- ULa6O12 (R-3): DD-RSH-CAM calculated widest gap near the Fermi level 5.171 eV, calculated gap between filled and empty levels 5.171 eV
- inverse Heusler CoMn2Ge: r²SCAN+rVV10 density of states within about 0.4 eV of the Fermi level 0.938 states/eV per atom, spin polarisation near the Fermi level -46.93 %, largest spin moment on one atom 3.039 μB
- Cu4Au2Pt3 (C2/m): EAM (force field) bulk modulus 185 GPa
- Pd2PtY3Mg3 (P-62m), (10-10) slab, t_film = 19.0 Å: PET-OMat-S (machine-learned potential) surface energy 1.00 J/m2
- AlCsH2 (Cmcm): DFT (r2SCAN) volume 23.9 Å³/atom
- Sr2Ca2Si3GeN4 (Pm): DFT-PBEsol volume 16.0 Å³/atom
- CdSb2 (P-3m1): DFT (r2SCAN) volume 28.2 Å³/atom
- kesterite copper zinc tin selenide, Bi_Sn, 1 out of 4: DFT-PBEsol substitution energy 0.92 eV